First-principles data

Formula	Symmetry	Functional	Bulk modulus [GPa]
CsRbNa<sub>2</sub>Se<sub>2</sub>	P4mm, tetragonal	GGA-PBEsol	20
Ti<sub>2</sub>Al<sub>3</sub>	Fdd2, orthorhombic	GGA-PBEsol	115
Rb<sub>3</sub>NaI<sub>8</sub>	Cm, monoclinic	GGA-PBEsol	10
Ta5Cr	C2/m	PET-OMat-S (machine-learned potential)	193
Ni<sub>3</sub>PdIn<sub>4</sub>	Im-3m, cubic	PET-OMAD-S (machine-learned potential)	127
ScInTe<sub>2</sub>	R-3m, rhombohedral	r²SCAN	34
LaIn<sub>2</sub>BiTe<sub>3</sub>S	Pm, monoclinic	PET-OMat-S (machine-learned potential)	19
TaNbWRu	P4mm, tetragonal	GGA-PBEsol	261
SnPbSi<sub>2</sub>O<sub>8</sub>	Cmmm, orthorhombic	PET-OMat-S (machine-learned potential)	201
Ba<sub>2</sub>ZrGeO<sub>6</sub>	P4/mmm, tetragonal	GGA-PBEsol	163
Hf<sub>2</sub>ZnN	R-3m, rhombohedral	GGA-PBEsol	153
Mg<sub>2</sub>AgGaTe<sub>4</sub>	I-42m, tetragonal	LDA	45
CsNaMgSe2	I-4m2	PET-OMAD-S (machine-learned potential)	20
SrNiH6	R-3m	AM05	38
ZrPtNiZn	I-4m2, tetragonal	HSE	166
Au<sub>4</sub>AgIn	C2/m, monoclinic	HSE	120